{"compound": "Bi4AgRh3Ba2", "space_group": "P-4m2, no. 115", "method": "r2SCAN+rVV10", "volume-normalised absorption cross-section of a small spherical particle in water over 400–700 nm [μm²/μm³]": 24, "volume-normalised absorption cross-section of a small spherical particle in water over 700–1350 nm [μm²/μm³]": 7.9}
{"compound": "CaAu4In", "space_group": "Cmcm", "method": "r2SCAN", "volume-normalised absorption cross-section of a small spherical particle in water over 400–700 nm [μm²/μm³]": 23, "volume-normalised absorption cross-section of a small spherical particle in water over 700–1350 nm [μm²/μm³]": 3.5}
{"compound": "AlCo2Sc", "space_group": "Pmma, no. 51", "method": "r2SCAN", "volume-normalised absorption cross-section of a small spherical particle in water over 400–700 nm [μm²/μm³]": 14, "volume-normalised absorption cross-section of a small spherical particle in water over 700–1350 nm [μm²/μm³]": 4.8}
{"compound": "CuZr2Mg", "space_group": "P4mm, no. 99", "method": "r2SCAN", "volume-normalised absorption cross-section of a small spherical particle in water over 400–700 nm [μm²/μm³]": 16, "volume-normalised absorption cross-section of a small spherical particle in water over 700–1350 nm [μm²/μm³]": 4.0}
{"compound": "TaMoSe2S2", "space_group": "P-6m2", "method": "r2SCAN+rVV10", "volume-normalised absorption cross-section of a small spherical particle in water over 400–700 nm [μm²/μm³]": 5.3, "volume-normalised absorption cross-section of a small spherical particle in water over 700–1350 nm [μm²/μm³]": 1.4}
{"compound": "Ni3CaGe2", "space_group": "P6/mmm, no. 191", "method": "r2SCAN", "volume-normalised absorption cross-section of a small spherical particle in water over 400–700 nm [μm²/μm³]": 23, "volume-normalised absorption cross-section of a small spherical particle in water over 700–1350 nm [μm²/μm³]": 6.9}
{"compound": "RuCoMnNb", "space_group": "F-43m, no. 216", "method": "r2SCAN", "volume-normalised absorption cross-section of a small spherical particle in water over 400–700 nm [μm²/μm³]": 6.8, "volume-normalised absorption cross-section of a small spherical particle in water over 700–1350 nm [μm²/μm³]": 3.4}
{"compound": "YSrSb", "space_group": "I4/mmm, no. 139", "method": "r2SCAN+rVV10", "volume-normalised absorption cross-section of a small spherical particle in water over 400–700 nm [μm²/μm³]": 11, "volume-normalised absorption cross-section of a small spherical particle in water over 700–1350 nm [μm²/μm³]": 9.4}